DFT (LDA) run on a bilayer of MoSSe (Se-Mo-S from the bottom) on MoSSe (S-Mo-Se from the bottom) sliding from AbA BcB to AbA CaC stacking, under a vertical pressure of 2 GPa, sites lettered from the bottom, anions in capitals (remark: not checked against measurements) finished: 2D elastic stiffness constant C11 of the monolayer = 135.2 N/m, 2D elastic stiffness constant C12 of the monolayer = 29.4 N/m
r2SCAN+rVV10 run on a-HfO₂ (6.7 OH/nm²), loss peak (mostly the bend of OH bonded to two Hf) in the infrared difference spectrum (after less before, reacting groups only, field normal to the surface, 20 cm-1 line width) of the step O-HfCl3* + H2O → O-HfCl2(OH)* + HCl (earlier: HfCl4 binds at O-H and loses Cl as HCl), supercell cross-section 1.2 nm² (remark: such values missed their lab check in r2SCAN+rVV10; one small patch, and a learned potential made the glass; the product may have lower forms) finished: harmonic vibrational frequency = 1320 cm-1
LC-ωPBE-D3(BJ)/SMD//B3LYP-D4 run on Ga-As bond-breaking step in wet etching of GaAs (modeled by the Ga(OH)₂(H₂O)-AsH₂ cluster) by liquid water, 1 additional explicit water molecule(s), neat water, hydrolysis pathway (remark: this method missed its lab check; includes the metal's uptake of water; the metal may hold too few waters) finished: second-transition-state Gibbs free energy relative to the reactant asymptote, Ga-O forms and Ga-As breaks, 25 °C = 37.8 kJ/mol
DFT-r2SCAN run on α-quartz SiO2 (P3221), P on Si's site next to a vacancy of Si, net spin 2 μB at charge +1 and 1 μB at charge 0 (remark: one vibration describes it poorly; such values missed their lab check) finished: effective vibrational quantum ħΩ at charge +1 along the generalized coordinate Q between charge states +1 and 0 = 52 meV, effective vibrational quantum ħΩ at charge 0 along the generalized coordinate Q between charge states +1 and 0 = 62 meV
RPBE//rev-vdW-DF2 run on the reaction CH3CC* → CH2CC* + H* on Al/Cu-terminated η2-CuAl(001) (axes b < c < a) finished: Ea from the adsorbed reactant = 1.76 eV
rev-vdW-DF2 run on SiF3CH3 adsorbed on Si-terminated Mo5Si3(110) (remark: this method missed its lab check) finished: Ead (negative = bound) = -0.31 eV, E_form using CH₄, SiH₄, HF and H₂ gases as references = -4.17 eV
PBEsol on r2SCAN geometries run on Ru₂Al₃ (I4/mmm), Ag diffusion by exchange with a vacancy, on the Ru sublattice, in a pair with one Ru vacancy (remark: not checked against measurements; an upper bound; activation energies built on it missed their lab check) finished: Em in the (001) plane = 3.35 eV, upper limit on the migration energy for diffusion in all three dimensions = 6.65 eV, energy of the highest solute–vacancy exchange transition state above the lowest-energy solute–vacancy pair = 2.22 eV
RPBE on r2SCAN geometries run on Mg interstitial in a-Ta₃₉Al₁₄N₄₇, largest-void insertion with ionic relaxation, mean of the per-site values (remark: the same calculation in r2SCAN missed its lab check; a learned potential made the glass; single hops understate the barrier to diffusion) finished: activation energy of the lowest-barrier elementary jump = 1.27 eV, solution energy at the easiest hop's saddle against bulk Mg = 2.19 eV
DFT-HSE06 run on theta-aluminum(III) oxide, N(O), 3-fold Al-coordinated O site, mean distance 1.79 Å, total magnetic moment 0 μB for q = +1 and 1 μB for q = 0 (remark: a lower electronic state was found; such barriers missed their lab check, and real ones can be far lower) finished: ΔEb for hole capture, q = 0 (classical, from potential energy curves along the configuration coordinate) = 0.17 eV
BEEF-vdW + harmonic transition-state theory on rescaled rev-vdW-DF2 geometries and vibrations run on F diffusion into the Si-terminated PtSi(011) surface, axes b < a < c, 1.3 F atoms/nm², from its most stable site on the surface to that up to 2.37 Å deep (remark: not checked against measurements; the saddle leads to a state with a displaced host atom) finished: log10 of the rate coefficient in 1/s at 200 °C = -34.3, log10 of the rate coefficient in 1/s at 300 °C = -26.1, log10 of the rate coefficient in 1/s at 400 °C = -20.4
r2SCAN+rVV10 run on polar orthorhombic (Pca2_1) ZrO₂, Mg on 3.12% of cation sites, compensating O vacancies on 1.56% of O sites, uncompensated O vacancies on 3.12% of O sites, stress-free, Zr₃₁MgO₆₁ SQS supercell, one configuration (remark: not checked against measurements) finished: isotropic aggregate bulk modulus, (KV + KR)/2 = 198 GPa, arithmetic mean of the Voigt and Reuss shear moduli = 96 GPa
DFT-r2SCAN run on ZrO₂, polar orthorhombic phase (Pca21), (101) thin film, -3% biaxial misfit strain, collective polarization reversal with the roles of the polar and spacer layers interchanged (remark: not checked against measurements) finished: ΔEsw (switching barrier) = 19.0 meV per formula unit, switched charge density along c divided by two (Ps) = 58.5 μC/cm2
harmonic transition-state theory on optB88-vdW//rev-vdW-DF2 run on the reaction CH* → C* + H* on Si-terminated tetragonal WSi2(112) precovered with 12.1 O per nm², 1.24 nm² cell (remark: the same calculation in rev-vdW-DF2 missed its lab check on clean surfaces' barriers; the surface itself rearranges; the layer rearranges into a higher form than its reference, and a lower one may exist; may include a further rebuilding of the surface) finished: log10 of the forward rate coefficient in s⁻¹ at 200 °C = 4.3, log10 of the forward rate coefficient in s⁻¹ at 300 °C = 5.9, log10 of the forward rate coefficient in s⁻¹ at 400 °C = 7.0, log10 of the reverse rate constant in s⁻¹ at 300 °C, per site at unit coverages = 10.9
CCSD(T) with measured sublimation enthalpies and rev-vdW-DF2's formation energy of the solid run on reaction Ni(dmap)2(g) + 2 SiH4(g) → NiSi2(s) + Hdmap(g) + CH3N(CH3)CH2C(CH3)O(g) + 4 H2(g), Hdmap: 1-dimethylamino-2-propanol, dmap: 1-dimethylamino-2-propoxide finished: ΔH_298K for the reaction = -0.94 eV
DFT-HSE06 run on PbZrO3 (Pbam), interstitial Ru (remark: a lower state may be missing; a further charge may be stable; this method missed its lab check) finished: most positive stable charge = 5 e
HSE06 on r2SCAN+rVV10 geometries run on Ce-doped antipolar orthorhombic Pbca HfO₂ with 6.25% of the cation sites occupied by Ce, in-plane lattice fixed to the polar phase's (001) plane at +1% biaxial strain, most stable orientation of this phase, one Hf₃₀Ce₂O₆₄ special quasirandom structure (remark: not checked against measurements) finished: relative energy (polar Pca2_1 film = 0) = -8.1 meV per formula unit
ωB97M-V/SMD//B3LYP-D4 run on aqueous etching of the B–O linkage of the cluster B(OH)F-OSi(OH)₃, modelling borosilicate glass, by OH⁻ and N(CH₃)₄⁺, 3 extra explicit H2O, [preassociated etchant] = 1 M, associative mechanism (remark: this method missed its lab check) finished: free energy of the pre-reaction complex with respect to the isolated reactants at 25 °C = -34.8 kJ/mol, first transition-state free energy with respect to infinitely separated reactants (boron–oxygen bond formation and hydrogen transfer, 25 °C) = -11.9 kJ/mol, Gibbs energy of the addition intermediate at 25 °C measured from the isolated reactants = -72.8 kJ/mol, free energy of the second transition state (B–O bond breaking) relative to the isolated reactants at 25 °C = -16.2 kJ/mol, product-complex free energy at 25 °C, referenced to the free reactants = -40.1 kJ/mol
DFT (LDA) run on rutile TiO₂ supercell of 16 formula units with 1 Ti replaced by Zn and another 1 Zn added interstitially, lowest-energy configuration found, relaxed to zero stress, space group Cm, parent rutile axes with a ≤ b (remark: the same calculation in PBEsol on the r2SCAN+rVV10 structure missed its lab check; the rutile cell can't hold a distortion that may lower it) finished: electronic dielectric constant along a = 6.96, high-frequency dielectric constant along b = 6.98, ε∞ (E ∥ c) = 8.17
DFT-r2SCAN run on 2H-WSe2 (P63/mmc), Cl on Se's site next to interstitial H, 2H polytype, at the measured lattice, charge 0, Cs symmetry, local vibrational mode: the 2nd highest of 3, a bend or wag of H across its bonds to W and Cl finished: deuterium isotopic shift Δν in the harmonic approximation (D substituted for the defect H) = -222.2 cm-1, ratio of harmonic wavenumbers before and after replacing the H atom in the defect with deuterium = 1.398
ωB97M-V/SMD//B3LYP-D4 run on second intermediate in the aqueous cleavage of the Ti-N bond of Ti(OH)3-NHTi(OH)3 (a cluster model of the oxidised surface of a nitride of Ti) by two HF, 3 further explicit waters, etchant at 1 mol/L, its parts already together, a path on which the metal first binds the new group; at this point: with the bond whole and a new group other than water on the metal finished: Wiberg bond index of the Ti–N bond to the leaving group = 0.49
ωB97X-D3(BJ) run on gaseous TiCl3(Me-amd)⁻, doublet, anion of: trichloro(N,N'-dimethylacetamidinato)titanium finished: shortest central atom–ligand distance d(Ti–Cl) = 2.308 angstrom, longest centre–ligand distance r_max(Ti–Cl) = 2.372 angstrom, shortest central atom–ligand distance d(Ti–N) = 2.046 angstrom, longest centre–ligand distance r_max(Ti–N) = 2.160 angstrom, smallest Cl–Ti–Cl valence angle = 97 degrees, max. bond angle Cl-Ti-Cl = 121 degrees
DFT-HSE06 run on Sb on Se's site in free-standing monolayer GaSe (remark: such sites, shapes and spins missed their lab check) finished: total spin magnetization for charge state -1 = 0.0 μB, Sb–Ga bond length to the nearest neighbor (q = -1) = 2.60 angstrom, net atomic charge of Sb from Bader analysis, charge state -1 = -0.30 e
RPBE at r2SCAN's lattice run on beta-trisilicon tetranitride, Ge(Si)-Mg(Si), charge -1, Cs symmetry, local vibrational mode: the 2nd highest of 2, mostly of atoms other than the defect's Mg finished: harmonic frequency = 1189 cm-1
DFT-r2SCAN run on carbon (Fd3̄m), S substituting for C at the 90° Shockley partial, Burgers vector 1/6⟨112⟩, line along ⟨110⟩, glide plane (111), core structure: glide set, with the double-period reconstruction, one defect per 10.1 Å of line (remark: this method missed its lab check in Si) finished: segregation energy from the bulk (charge state +1) to the dislocation core (charge state 0), Fermi level at mid-gap, sign chosen so that positive means attraction = 4.24 eV, binding energy to the dislocation in charge state +2 (positive = attractive) = 1.76 eV, binding energy to the dislocation in charge state +1 (positive = attractive) = 3.24 eV, binding energy to the dislocation in charge state 0 (positive = attractive) = 5.23 eV, binding energy to the dislocation in charge state -1 (positive = attractive) = 6.18 eV
ωB97M-V//ωB97X-D3(BJ) run on the gas-phase abstraction Al(CH3CH(CH3)O)(CH3)2 + O → Al(CH3CH(CH2)O)(CH3)2 + OH (remark: this method missed its lab check on activation energies; the saddle lies below the separated products) finished: ΔH‡(298 K) relative to separated reactants on the triplet surface = -130.1 kJ/mol
rev-vdW-DF2 run on clean Pd(111) single-crystal surface, ordered monolayer of the carboxylic acid C9H18O2 (R-COOH → RCOO* + ½ H2, R = octyl), packing density 5.09 molecules/nm², 1 per supercell (remark: this kind of calculation missed its lab check; r2SCAN+rVV10's magnetism here may be an artefact; such changes were mostly too negative) finished: WF shift vs. uncoated substrate = -1.39 eV
r2SCAN+rVV10 run on Ge(100)-(2×1), with one OH and one H on each dimer, and every OH on the same side of the row, band of the Ge-O stretch of OH bonded to Ge (3 modes per cell) at the reacting site before the step O-H* + Hf(NEtMe)4 → O-Hf(NEtMe)3* + HNEtMe, 1.3 nm² cell (remark: not checked against measurements) finished: IR intensity per cell with the field normal to the surface = 76 km/mol
ωB97M-V//ωB97X-D3(BJ) run on gas-phase reaction InCl₃ + HBr → InBrCl₂ + HCl (remark: this method missed its lab check on activation energies) finished: enthalpic barrier at 298 K from infinitely separated reactants along the singlet reaction path = -16.0 kJ/mol
PBEsol + non-self-consistent spin-orbit coupling on rescaled r2SCAN geometries run on Re (P63/mmc), free-standing 1.78 nm thick (0001) film, 8 atomic layers, 300 K, current along [1-100] (remark: not checked against measurements) finished: ballistic electrical conductance per unit transverse length = 23.1 G₀/nm, Sharvin conductance per unit cross section GSh/A = 1.01 ×10¹⁵ S/m², per-area ballistic conductance ratio (G/A)/(G/A)_bulk = 1.03, ratio of electrical conductivity to that of the bulk for a common constant relaxation time = 1.08
r2SCAN+rVV10 run on a shorted capacitor of polar (Pca21) Hf0.5Zr0.5O2 (001) between W(110) electrodes, 8 cation planes thick, ordered alloy, bcc W strained to fit the film, single domain, polarization counted from cubic fluorite, with Ge in place of all the outermost cations at its top interface, polarized toward the top interface (remark: not checked against measurements; an interface reacted) finished: Φn(top interface) − Φn(stoichiometric top interface) = -0.69 eV
DFT-HSE06 run on wurtzite AlN (P63mc), Ge on Al's site next to Li on Al's site, in its lowest form at each charge (remark: not checked against measurements) finished: Fermi level above EV at which the stable charge state changes between 0 and -1, for a hydrostatic volume change of -1.5% = 1.348 eV, Fermi level above EV at which the stable charge state changes between 0 and -1, for a hydrostatic volume change of +1.5% = 1.360 eV, (0/-1) charge transition level above the VBM at -2% biaxial strain in the (001) plane = 1.465 eV, (0/-1) charge transition level above the VBM at +2% biaxial strain in the (001) plane = 1.209 eV, ε(0/-1) − E_VBM for the lowest-energy orientation under [100] uniaxial stress at -1% strain = 1.381 eV, ε(0/-1) − E_VBM for the lowest-energy orientation under [100] uniaxial stress at +1% strain = 1.328 eV
DFT-HSE06 run on HfSiO4 (I41/amd), P on Si's site next to a vacancy of O, charge 0, spin 1/2, about Cs symmetry, nucleus: Si with 4 O at 1.62 to 1.63 Å, 3.59 Å from the atom with the most spin (remark: this charge is never the stable one; the isotropic part lacks core polarization) finished: ²⁹Si isotropic hyperfine coupling constant = -39.3 MHz, anisotropic part b of the silicon-29 hyperfine interaction (where A∥ = a + 2b) = -1.11 MHz